Formula; Case; Functional; Remark; Absolute height of the 1st of 5 peaks in the oxygen K-edge absorption spectrum [Mb]; σ_abs at O K-edge peak 2 of 5 [Mb]; O K-edge XAS peak height (absolute cross section, 3rd of 5 peaks) [Mb]; O K-edge absorption cross section at the 4th of 5 peaks [Mb]; O K-edge absorption cross section at the 5th of 5 peaks [Mb]
amorphous InGaZnO4 with a low mass density of 4.75 g cm⁻³; O atom (neighbours Ga at 1.82 Å (which has 4 O), In at 2.08 Å (5 O), In at 2.18 Å (5 O)), undefected host, quenched structure no. 1, broadening width 1 eV, energies corrected to reproduce the experimental peak in ZnO; r2SCAN with a full core hole; "not checked against measurements; a learned potential made the glass"; 0.82; 0.91; 0.65; 0.66; 0.55